DFT results

PbGdV2O5 in P4/mmm | DFT (PBEsol) (remark: doubtful) | formation energy -2.29 eV/atom
InAlN₂ in Cm, -3% uniaxial strain parallel to [100] | HSE06+D3(BJ) | computed band gap 2.43 eV; vs expt.: Al0.5In0.5N (alloy, wurtzite, P63mc): optical gap 2.56 eV (film, sputtered on sapphire, degenerate n-type 10^20-10^21 cm-3, Burstein-Moss shifted)
Ru₃IrO₈ in Cmmm, (010) in-plane biaxial strain of -1% | LAK | volume 10.7 Å³/atom
W₃Hf₅Si₆Ge₂ in Pmm2, -2.4% uniaxial strain parallel to [010] | DFT (PBEsol) | volume 16.5 Å³/atom